Formula, System, Method, Remark, Change in diffusion activation energy from bulk to boundary (direction of lowest activation energy) [eV], Difference between grain-boundary and bulk activation energies plus segregation energy (lowest-barrier direction) [eV]
Fe diffusion along the coincidence interface between Cu (111) and the (0001) face of β-Si3N4, "9:1 supercell match, relative rotation 0°, with the strain (-0.3% and -0.3%) applied to Si3N4", PBEsol, the same calculation in r2SCAN missed its lab check; an idealized interface; may depend on the cell's width, -0.01, -0.46